DFT results

[r2SCAN meta-GGA] CuAgBiO3 (space group Pc): E_f = -0.7 eV atom⁻¹
[AM05] orthorhombic ZnAg2SnS4 (space group I222): E_f = -0.3 eV atom⁻¹